First-principles data

crystal	space group	case	method	remark	result
copper aluminum germanide CuAlGe	F-43m, no. 216	(110) facet, 4.1-Å-thick slab	HSE06	doubtful	work function 4.41 eV
intermetallic W7Mo5	C2/m, no. 12	-	HSE06	-	computed band gap 0.00 eV
intermetallic AuIn (10-10) surface	P6_3/mmc, no. 194	14.9-Å-thick slab	PBEsol	-	work function 3.97 eV
Sr4In2Au6Sn7Ge	I-42m	-	optPBE-vdW	-	density of states within about 0.4 eV of the Fermi level 0.336 states/eV per atom